r²SCAN+rVV10 gives the point defect C_Se in zinc-blende BeSe (space group F-43m, no. 216) (1/27 substitution) (remark: doubtful: the moment doesn't fit the electron count, so bands are partly filled on this k-mesh) a net magnetic moment of the simulation cell (spin only) of 1.185 Bohr magnetons and a largest local magnetic moment (spin contribution) of 0.323 Bohr magnetons.
r²SCAN+rVV10 predicts that the point defect V_P^0 in O5PTa (space group P4/nmm, no. 129) (supercell size: 28 atoms) has a net magnetic moment of the simulation cell (spin only) of 5 Bohr magnetons.
r²SCAN predicts that the point defect v_V^0 in CrVO4-type O4PV (space group Cmcm, no. 63) (supercell size: 36 atoms) (remark: not the ground state) has a net magnetic moment of the simulation cell (spin only) of 7 Bohr magnetons and a largest local magnetic moment (spin contribution) of 1.623 Bohr magnetons.
r²SCAN+rVV10 predicts that the point defect Cd_Cu (6-fold site) in CuFeSe2 (space group P-42m, no. 111) (1/8 substitution) has a net magnetic moment of the simulation cell (spin only) of 0.999 Bohr magnetons and a largest local magnetic moment (spin contribution) of 3.470 Bohr magnetons.
LDA predicts that the point defect V_P^0 in AsCa3P2 (space group P-62m, no. 189) (supercell size: 36 atoms) (remark: doubtful) has a net magnetic moment of the simulation cell (spin only) of 0.437 Bohr magnetons and a largest local magnetic moment (spin contribution) of 0.024 Bohr magnetons.
PBEsol gives Co substituting for Cu in wurtzite-stannite Cu2ZnGeS4 (space group Pmn21) (25% Co) a net magnetic moment of the simulation cell (spin only) of 2 Bohr magnetons and a largest local magnetic moment (spin contribution) of 1.567 Bohr magnetons.
optPBE-vdW gives P substituting for Mg in wolframite-type MgMoO4 (space group P2/c) (1 in 4) a net magnetic moment of the simulation cell (spin only) of 3 Bohr magnetons and a largest local magnetic moment (spin contribution) of 1.457 Bohr magnetons.
r²SCAN+D3(BJ)-ATM predicts that the point defect V_Rb^0 (6-fold site) in glaserite-type Rb1.5Na0.5RuO4 (supercell size: 42 atoms) has a net magnetic moment of the simulation cell (spin only) of 11 Bohr magnetons and a largest local magnetic moment (spin contribution) of 0.824 Bohr magnetons.
optB86b-vdW predicts that the point defect Bi_Si in ordered ZnSn0.5Si0.5N2 (space group Pmn21, no. 31) (1/4 substitution) has a net magnetic moment of the simulation cell (spin only) of 0.924 Bohr magnetons and a largest local magnetic moment (spin contribution) of 0.139 Bohr magnetons.
r²SCAN+D3(BJ) predicts that the point defect Cd_Li in H6Li2O6Pt (space group P-3, no. 147) (1/6 substitution) has a net magnetic moment of the simulation cell (spin only) of 0.999 Bohr magnetons and a largest local magnetic moment (spin contribution) of 0.205 Bohr magnetons.
rVV10 gives the point defect Co_Ti in S3Ti (space group P21/m, no. 11) (x_Co = 25%) a net magnetic moment of the simulation cell (spin only) of 1 Bohr magnetons and a largest local magnetic moment (spin contribution) of 0.591 Bohr magnetons.
r²SCAN+D3(BJ) gives Sn substituting for Al in β-Al2TiO5 (space group Cmcm) (1 in 12) (remark: doubtful) a net magnetic moment of the simulation cell (spin only) of 0.102 Bohr magnetons and a largest local magnetic moment (spin contribution) of 0.261 Bohr magnetons.
LDA predicts that the point defect Mg_Si in tetragonal S2Si (space group I-42d, no. 122) (1/8 substitution) (remark: doubtful: the moment doesn't fit the electron count, so bands are partly filled on this k-mesh) has a net magnetic moment of the simulation cell (spin only) of 1.846 Bohr magnetons and a largest local magnetic moment (spin contribution) of 0.151 Bohr magnetons.
r²SCAN+D3(BJ)-ATM gives a neutral In vacancy (site 1 of 3) in YSc3In3N7 (space group Cm) (42-atom cell) (remark: doubtful: the moment doesn't fit the electron count, so bands are partly filled on this k-mesh) a net magnetic moment of the simulation cell (spin only) of 2.852 Bohr magnetons and a largest local magnetic moment (spin contribution) of 0.436 Bohr magnetons.
LDA gives the point defect Pt_Cr in rhombohedral Cl3Cr (1/8 substitution) a net magnetic moment of the simulation cell (spin only) of 22 Bohr magnetons and a largest local magnetic moment (spin contribution) of 2.704 Bohr magnetons.
r²SCAN gives the point defect V_In^0 (site 4 of 4) in ordered In2S1.5Se1.5 (space group Cm, no. 8) (supercell size: 30 atoms) a net magnetic moment of the simulation cell (spin only) of 1 Bohr magnetons and a largest local magnetic moment (spin contribution) of 0.403 Bohr magnetons.
PBEsol gives the point defect N_O (site 1 of 2) in BiO3Sr (space group R3, no. 146) (x_N = 4.17%) a net magnetic moment of the simulation cell (spin only) of 0.999 Bohr magnetons and a largest local magnetic moment (spin contribution) of 0.242 Bohr magnetons.
LDA gives the point defect Te_Cl in AuCl3K4 (space group Pm-3m, no. 221) (1/12 substitution) a net magnetic moment of the simulation cell (spin only) of 1 Bohr magnetons and a largest local magnetic moment (spin contribution) of 0.745 Bohr magnetons.
r²SCAN gives a neutral In vacancy (4-fold site) in MgCdIn4O8 (space group C2/m) (28-atom cell) a net magnetic moment of the simulation cell (spin only) of 3 Bohr magnetons and a largest local magnetic moment (spin contribution) of 0.691 Bohr magnetons.
rVV10 predicts that P substituting for Te (site 2 of 2) in InGa2TeSe2 (space group P3m1) (1 in 8) (remark: doubtful) has a net magnetic moment of the simulation cell (spin only) of 0.321 Bohr magnetons and a largest local magnetic moment (spin contribution) of 0.034 Bohr magnetons.
PBEsol predicts that the point defect Be_Ga (6-fold site) in Ga2GeO5 (space group Pnnm, no. 58) (1/8 substitution) has a net magnetic moment of the simulation cell (spin only) of 1 Bohr magnetons and a largest local magnetic moment (spin contribution) of 0.517 Bohr magnetons.
r²SCAN gives the point defect Sb_Te in GeLi2MgTe4 (space group I-4, no. 82) (1/16 substitution) a net magnetic moment of the simulation cell (spin only) of 1 Bohr magnetons and a largest local magnetic moment (spin contribution) of 0.334 Bohr magnetons.
PBEsol+U predicts that the point defect Sc_Cr^0 in Cr2O8RbSc (space group C2/m, no. 12) (supercell size: 36 atoms) has a net magnetic moment of the simulation cell (spin only) of 1 Bohr magnetons and a largest local magnetic moment (spin contribution) of 0.476 Bohr magnetons.
HSE06 predicts that the point defect Ga_Pt in O6PtSr2Ti (space group I4/m, no. 87) (1/4 substitution) (remark: doubtful) has a net magnetic moment of the simulation cell (spin only) of 1 Bohr magnetons.